Computed values

Q: What does DFT (r2SCAN) give for Sr2Zn2O2SeS [P3m1]?
A: The rigidity modulus is 31.9 GPa, the Young modulus is 82.5 GPa, the Poisson coefficient is 0.29, the ρ_calc is 4.68 g/cm³, the bulk modulus −V(∂P/∂V) is 65.2 GPa and the universal anisotropy index A^U is 0.06.

Q: What does DFT (r2SCAN) give for Fe3Co4Al [P4/mmm]?
A: The volume-normalised absorption cross-section of a small spherical particle in water over 400–700 nm is 12 μm²/μm³ and the volume-normalised absorption cross-section of a small spherical particle in water over 700–1350 nm is 5.9 μm²/μm³.

Task: estimate the DFT (r2SCAN) result for TiNi4Pt [F-43m].
Answer: ε2^inter(0.5 eV) 89, ε2^inter(0.75 eV) 100, ε2^inter(1 eV) 69, ε2^inter(1.25 eV) 43, ε2^inter(1.5 eV) 40 and ε2^inter(2 eV) 29

Task: estimate the DFT (r2SCAN) result for Zr10Ga3Bi3 [P-62m].
Answer: enthalpy of formation -0.5 eV per atom

Q: What does DFT (r2SCAN) give for Ti4Mn3Pt [Pmmm]?
A: The average volume per atom is 14 Å^3/atom.

Q: What does r2SCAN+rVV10 give for CoPtS4 [P2/m]?
A: The real part ε1 of the complex permittivity for 633 nm light is 11 and the imaginary part of the dielectric constant at a wavelength of 633 nm is 13.

Q: What does DFT (r2SCAN) give for CaMg5Sn6 [Immm]?
A: The reflectivity at 450 nm is 66 %, the reflectivity at 550 nm is 68 %, the reflectivity at 633 nm is 72 % and the reflectivity at 650 nm is 74 %.

Q: What does DFT (r2SCAN) give for La2Ru2Sn2N [C2/m]?
A: The real part ε1 of the complex permittivity for 633 nm light is 6.5 and the imaginary part of the dielectric constant at a wavelength of 633 nm is 16.